Crystal & Case & Functional & Remark & Equilibrium charge state over the entire bandgap of amorphous In$_3$GaZn$_2$O$_8$ [e] \\
\hline
V_O with added F near the a-HfO$_2$/a-In$_3$GaZn$_2$O$_8$ interface & 0.8 Å into the a-HfO$_2$ from interface 1 & HSE06 & one site in one model; shallow levels aren't counted & 1 \\
Al_In with added H near the a-Al$_2$O$_3$/a-In$_3$GaZn$_2$O$_8$ interface & 6.6 Å into the a-In$_3$GaZn$_2$O$_8$ from interface 1 & r2SCAN & one site in one model; shallow levels aren't counted & 1 \\